{"formula": "MnSi₂", "sg": "I4/mmm, No. 139", "xc": "DFT-r2SCAN", "bulk modulus B_0 [GPa]": 176}